We ran HISS+SOC on ordered Cu2ZnGeS2Te1.5Se0.5 [P1, No. 1] (remark: doubtful: it includes the strain energy of another functional's geometry) and found that its excess enthalpy over a mechanical mixture of C2 Cu2ZnGeS2Te2 and C2 Cu2ZnGeS2Se2 is 6.959 meV per atom.